Formula & Case & Functional & Remark & Quadrupole coupling constant C_Q of ¹¹⁵In [MHz] \\
\hline
amorphous InGaZnO4 of low density (5.24 g/cm³) & In atom (bonded to 6 O; 2.99 Å from the defect) at interstitial H (charge -1; as a hydroxyl; nearest metals Zn at 2.4 Å, In at 2.6 Å, In at 3.0 Å, Ga at 3.2 Å and Ga at 3.2 Å) & LAK on r²SCAN geometries & such values missed their lab check, which had only other elements; a learned potential made the glass; metals trap two of the electrons, and in HSE06 such forms are almost never as stable as charge +1; includes a lasting rearrangement of the glass & -305 \\